We ran GGA-PBEsol on monoclinic ZrO2, space group P21/c, with Ge on 3.12% and Ti on 3.12% of cation sites (stress-free, one quasi-random Zr30GeTiO64 cell) (remark: not checked against measurements) and found that its energy relative to the polar Pca21 phase is -51.2 meV per formula unit.

We ran LDA on tetragonal (P42/nmc) HfO2 with Ga on 9.38% of the cation sites and V on 9.38% of the cation sites (stress-free, one quasi-random Hf26Ga3V3O64 cell) (remark: the same calculation in r2SCAN+rVV10 missed its lab check; the tetragonal cell is distorted, and is tetragonal only on average) and found that its energy relative to the polar Pca21 phase is -24.3 meV per formula unit.

We ran HSE06 on r2SCAN+rVV10 geometries on monoclinic Hf0.5Zr0.5O2, space group P21/c, with Y on 3.12% and P on 3.12% of cation sites (stress-free, one quasi-random Hf15Zr15YPO64 cell) (remark: not checked against measurements) and found that its energy relative to the polar Pca21 phase is -52.4 meV per formula unit.

We ran LDA on Ba-doped m-Hf0.75Zr0.25O2 (P21/c), 6.25 cat% Ba, with 3.12% compensating O vacancies (stress-free, one quasi-random Hf23Zr7Ba2O62 cell) (remark: not checked against measurements) and found that its energy relative to the polar Pca21 phase is -19.2 meV per formula unit.